First-principles data

With RPBE, we obtain for a (121)-oriented tetragonal Mn2Ga3 surface [P4/m] (remark: on (121), next to Mn) a barrier to splitting gaseous H2 in RPBE of 0.27 eV, a transition-state energy for splitting H2 in RPBE of 0.27 eV and an energy of H2's fragments side by side in RPBE of -0.19 eV. Calculations on a (110)-oriented cubic Ru2BeSi surface [Fm-3m] with the study of a molecule's splitting in DFT (RPBE, on a path from the gas that only a learned potential relaxed) (remark: on (110)) yield a barrier to splitting gaseous H2 in RPBE of 0.00 eV.